First-principles data

DFT-r2SCAN predicts that hexagonal CaPt4In6 (P-6m2, #187) has an unscreened free-carrier plasma energy ħω_p of 5.04 eV, a minimum unscreened plasma energy over polarizations of 4.00 eV, a lowest-energy plasmon of 11.78 eV, a LSPR quality factor −ε′/ε″ (λ = 633 nm) of 0.86, a total solar absorptance of an opaque surface of 30 % and a visible light transmission (VLT) through a 10 nm film of 32 %.
DFT-r2SCAN predicts that tetragonal Ca2YAl (P4mm, #99) has an unscreened free-carrier plasma energy ħω_p of 2.67 eV, a minimum unscreened plasma energy over polarizations of 2.48 eV, a lowest-energy plasmon of 11.07 eV, a LSPR quality factor −ε′/ε″ (λ = 633 nm) of 0.76, a total solar absorptance of an opaque surface of 38 % and a visible light transmission (VLT) through a 10 nm film of 43 %.
DFT-r2SCAN predicts that orthorhombic Zr2TaRh3 (Immm, #71) has an unscreened free-carrier plasma energy ħω_p of 3.61 eV, a minimum unscreened plasma energy over polarizations of 2.23 eV, a lowest-energy plasmon of 13.02 eV, a total solar absorptance of an opaque surface of 46 %, a visible light transmission (VLT) through a 10 nm film of 20 % and a hyperbolic window width of 0.00 eV.
DFT-r2SCAN predicts that orthorhombic BaNi2In5 (Immm, #71) has an unscreened free-carrier plasma energy ħω_p of 4.20 eV, a minimum unscreened plasma energy over polarizations of 3.65 eV, a lowest-energy plasmon of 11.33 eV, a LSPR quality factor −ε′/ε″ (λ = 633 nm) of 0.25, a total solar absorptance of an opaque surface of 39 % and a visible light transmission (VLT) through a 10 nm film of 27 %.
r2SCAN+rVV10 gives monoclinic AuGeSe3 (C2/m, #12) an unscreened free-carrier plasma energy ħω_p of 2.51 eV, a minimum unscreened plasma energy over polarizations of 0.72 eV, a lowest-energy plasmon of 0.80 eV, a spectral width of the transmission window above the plasmon of 0.39 eV, a total solar absorptance of an opaque surface of 65 % and a visible light transmission (VLT) through a 10 nm film of 44 %.
DFT-r2SCAN gives orthorhombic Mg2CuIn (Amm2, #38) an unscreened free-carrier plasma energy ħω_p of 6.89 eV, a minimum unscreened plasma energy over polarizations of 5.76 eV, a lowest-energy plasmon of 11.58 eV, a LSPR quality factor −ε′/ε″ (λ = 633 nm) of 0.88, a total solar absorptance of an opaque surface of 24 % and a visible light transmission (VLT) through a 10 nm film of 17 %.
DFT-r2SCAN predicts that La3CO2 (Immm) has an unscreened free-carrier plasma energy ħω_p of 4.05 eV, a minimum unscreened plasma energy over polarizations of 3.92 eV, a lowest-energy plasmon of 11.97 eV, a total solar absorptance of an opaque surface of 61 %, a visible light transmission (VLT) through a 10 nm film of 66 % and a hyperbolic window width of 0.00 eV.
DFT-r2SCAN predicts that orthorhombic Ta6Nb5Ir (Immm, #71) has an unscreened free-carrier plasma energy ħω_p of 6.05 eV, a minimum unscreened plasma energy over polarizations of 5.45 eV, a lowest-energy plasmon of 14.38 eV, a LSPR quality factor −ε′/ε″ (λ = 633 nm) of 0.22, a total solar absorptance of an opaque surface of 34 % and a visible light transmission (VLT) through a 10 nm film of 21 %.
DFT-r2SCAN predicts that hexagonal Y3Ni2PdAl3 (P-62m, #189) has an unscreened free-carrier plasma energy ħω_p of 4.10 eV, a minimum unscreened plasma energy over polarizations of 3.34 eV, a lowest-energy plasmon of 14.54 eV, a total solar absorptance of an opaque surface of 41 %, a visible light transmission (VLT) through a 10 nm film of 25 % and a hyperbolic window width of 0.00 eV.
DFT-r2SCAN predicts that monoclinic Ca8CuGa2 (C2/m, #12) has an unscreened free-carrier plasma energy ħω_p of 1.85 eV, a minimum unscreened plasma energy over polarizations of 1.54 eV, a lowest-energy plasmon of 10.28 eV, a LSPR quality factor −ε′/ε″ (λ = 633 nm) of 0.44, a total solar absorptance of an opaque surface of 42 % and a visible light transmission (VLT) through a 10 nm film of 37 %.
DFT-r2SCAN gives tetragonal Ni9AlSb2 (P4/mmm, #123) an unscreened free-carrier plasma energy ħω_p of 2.43 eV, a minimum unscreened plasma energy over polarizations of 1.94 eV, a lowest-energy plasmon of 17.52 eV, a LSPR quality factor −ε′/ε″ (λ = 633 nm) of 0.55, a total solar absorptance of an opaque surface of 37 % and a visible light transmission (VLT) through a 10 nm film of 24 %.
DFT-r2SCAN gives La3Ni2Si2N3 (I4/mmm) an unscreened free-carrier plasma energy ħω_p of 3.63 eV, a minimum unscreened plasma energy over polarizations of 1.74 eV, a lowest-energy plasmon of 12.75 eV, a total solar absorptance of an opaque surface of 61 %, a visible light transmission (VLT) through a 10 nm film of 51 % and a hyperbolic window width of 0.51 eV.
DFT-r2SCAN gives tetragonal CaLaCuAl7 (P4mm, #99) an unscreened free-carrier plasma energy ħω_p of 3.31 eV, a minimum unscreened plasma energy over polarizations of 1.99 eV, a lowest-energy plasmon of 13.63 eV, a total solar absorptance of an opaque surface of 37 %, a visible light transmission (VLT) through a 10 nm film of 15 % and a hyperbolic window width of 0.00 eV.
DFT-r2SCAN predicts that orthorhombic Sr2RhAuAl4 (Amm2, #38) has an unscreened free-carrier plasma energy ħω_p of 3.85 eV, a minimum unscreened plasma energy over polarizations of 3.17 eV, a lowest-energy plasmon of 12.70 eV, a LSPR quality factor −ε′/ε″ (λ = 633 nm) of 0.51, a total solar absorptance of an opaque surface of 42 % and a visible light transmission (VLT) through a 10 nm film of 45 %.
DFT-r2SCAN gives GdFe2Ge2 (I4/mmm) an unscreened free-carrier plasma energy ħω_p of 3.93 eV, a minimum unscreened plasma energy over polarizations of 3.72 eV, a lowest-energy plasmon of 16.41 eV, a total solar absorptance of an opaque surface of 48 %, a visible light transmission (VLT) through a 10 nm film of 31 % and a hyperbolic window width of 0.00 eV.
DFT-r2SCAN gives tetragonal Ca2Pt4CuGa3 (P-4m2, #115) an unscreened free-carrier plasma energy ħω_p of 4.29 eV, a minimum unscreened plasma energy over polarizations of 4.21 eV, a lowest-energy plasmon of 13.40 eV, a LSPR quality factor −ε′/ε″ (λ = 633 nm) of 0.44, a total solar absorptance of an opaque surface of 36 % and a visible light transmission (VLT) through a 10 nm film of 28 %.
DFT-r2SCAN predicts that rhombohedral LaHfN2 (R-3m, #166) has an unscreened free-carrier plasma energy ħω_p of 5.29 eV, a minimum unscreened plasma energy over polarizations of 4.57 eV, a lowest-energy plasmon of 2.10 eV, an interband absorption edge of 0.52 eV, a spectral width of the transmission window above the plasmon of 0.00 eV and a LSPR quality factor −ε′/ε″ (λ = 633 nm) of 0.76.
DFT-r2SCAN gives tetragonal Ti2Mn2RuIrSi2 (P-4m2, #115) an unscreened free-carrier plasma energy ħω_p of 2.50 eV, a minimum unscreened plasma energy over polarizations of 2.44 eV, a lowest-energy plasmon of 20.75 eV, a total solar absorptance of an opaque surface of 50 %, a visible light transmission (VLT) through a 10 nm film of 12 % and a hyperbolic window width of 0.00 eV.
DFT-r2SCAN predicts that orthorhombic Y3Rh2Si3 (Cmcm, #63) has an unscreened free-carrier plasma energy ħω_p of 2.30 eV, a minimum unscreened plasma energy over polarizations of 1.90 eV, a lowest-energy plasmon of 16.53 eV, a total solar absorptance of an opaque surface of 51 %, a visible light transmission (VLT) through a 10 nm film of 31 % and a hyperbolic window width of 0.00 eV.
DFT-r2SCAN gives orthorhombic La3In5 (Cmcm, #63) an unscreened free-carrier plasma energy ħω_p of 2.25 eV, a minimum unscreened plasma energy over polarizations of 2.01 eV, a lowest-energy plasmon of 11.60 eV, a LSPR quality factor −ε′/ε″ (λ = 633 nm) of 0.10, a total solar absorptance of an opaque surface of 44 % and a visible light transmission (VLT) through a 10 nm film of 27 %.
DFT-r2SCAN gives monoclinic V3Mo7 (C2/m, #12) an unscreened free-carrier plasma energy ħω_p of 6.80 eV, a minimum unscreened plasma energy over polarizations of 6.64 eV, a lowest-energy plasmon of 11.21 eV, a LSPR quality factor −ε′/ε″ (λ = 633 nm) of 0.04, a total solar absorptance of an opaque surface of 34 % and a visible light transmission (VLT) through a 10 nm film of 15 %.
DFT-r2SCAN gives tetragonal TiAlSb (I4/mmm, #139) an unscreened free-carrier plasma energy ħω_p of 3.81 eV, a minimum unscreened plasma energy over polarizations of 2.03 eV, a lowest-energy plasmon of 16.88 eV, a total solar absorptance of an opaque surface of 49 %, a visible light transmission (VLT) through a 10 nm film of 30 % and a hyperbolic window width of 0.00 eV.
DFT-r2SCAN predicts that tetragonal Pd7InSb2P2 (I4/mmm, #139) has an unscreened free-carrier plasma energy ħω_p of 4.40 eV, a minimum unscreened plasma energy over polarizations of 2.44 eV, a lowest-energy plasmon of 14.18 eV, a LSPR quality factor −ε′/ε″ (λ = 633 nm) of 0.59, a total solar absorptance of an opaque surface of 33 % and a visible light transmission (VLT) through a 10 nm film of 21 %.
DFT-r2SCAN predicts that monoclinic Y2ScZrN4 (P2/m, #10) has an unscreened free-carrier plasma energy ħω_p of 4.90 eV, a minimum unscreened plasma energy over polarizations of 4.77 eV, a lowest-energy plasmon of 1.79 eV, a spectral width of the transmission window above the plasmon of 0.76 eV, a total solar absorptance of an opaque surface of 50 % and a visible light transmission (VLT) through a 10 nm film of 92 %.
DFT-r2SCAN predicts that monoclinic Mg3Au4In7 (C2/m, #12) has an unscreened free-carrier plasma energy ħω_p of 5.92 eV, a minimum unscreened plasma energy over polarizations of 5.39 eV, a lowest-energy plasmon of 11.14 eV, a LSPR quality factor −ε′/ε″ (λ = 633 nm) of 1.2, a total solar absorptance of an opaque surface of 19 % and a visible light transmission (VLT) through a 10 nm film of 16 %.
DFT-r2SCAN gives orthorhombic TaNb6W5 (Immm, #71) an unscreened free-carrier plasma energy ħω_p of 7.23 eV, a minimum unscreened plasma energy over polarizations of 6.87 eV, a lowest-energy plasmon of 14.41 eV, a LSPR quality factor −ε′/ε″ (λ = 633 nm) of 0.15, a total solar absorptance of an opaque surface of 33 % and a visible light transmission (VLT) through a 10 nm film of 21 %.
DFT-r2SCAN predicts that cubic CoTi2S4 (Fd-3m, #227) has an unscreened free-carrier plasma energy ħω_p of 1.37 eV, a lowest-energy plasmon of 20.62 eV, a total solar absorptance of an opaque surface of 67 %, a visible light transmission (VLT) through a 10 nm film of 53 % and an avg. Im ε_inter for λ from 800 to 2500 nm of 11.
DFT-r2SCAN predicts that cubic ZrRh2Zn (Fm-3m, #225) has an unscreened free-carrier plasma energy ħω_p of 3.13 eV, a lowest-energy plasmon of 14.17 eV, a LSPR quality factor −ε′/ε″ (λ = 633 nm) of 0.31, a total solar absorptance of an opaque surface of 43 %, a visible light transmission (VLT) through a 10 nm film of 38 % and an avg. Im ε_inter for λ from 800 to 2500 nm of 46.
r2SCAN+rVV10 gives orthorhombic CaAg2Bi2 (Cmcm, #63) an unscreened free-carrier plasma energy ħω_p of 4.87 eV, a minimum unscreened plasma energy over polarizations of 3.55 eV, a lowest-energy plasmon of 11.23 eV, a LSPR quality factor −ε′/ε″ (λ = 633 nm) of 0.62, a total solar absorptance of an opaque surface of 35 % and a visible light transmission (VLT) through a 10 nm film of 44 %.
DFT-r2SCAN gives Ca6Zn2N (Fm-3m) an unscreened free-carrier plasma energy ħω_p of 3.51 eV, a lowest-energy plasmon of 4.00 eV, a spectral width of the transmission window above the plasmon of 0.00 eV, a LSPR quality factor −ε′/ε″ (λ = 633 nm) of 0.27, a total solar absorptance of an opaque surface of 48 % and a visible light transmission (VLT) through a 10 nm film of 49 %.
DFT-r2SCAN predicts that YMn2Al2C (P4/mmm) has an unscreened free-carrier plasma energy ħω_p of 2.81 eV, a minimum unscreened plasma energy over polarizations of 2.69 eV, a lowest-energy plasmon of 15.56 eV, a LSPR quality factor −ε′/ε″ (λ = 633 nm) of 0.10, a total solar absorptance of an opaque surface of 46 % and a visible light transmission (VLT) through a 10 nm film of 29 %.
DFT-r2SCAN predicts that cubic SrCaAgGe (F-43m, #216) has an unscreened free-carrier plasma energy ħω_p of 3.88 eV, a lowest-energy plasmon of 8.91 eV, an interband absorption edge of 0.31 eV, a LSPR quality factor −ε′/ε″ (λ = 633 nm) of 0.13, a total solar absorptance of an opaque surface of 48 % and a visible light transmission (VLT) through a 10 nm film of 29 %.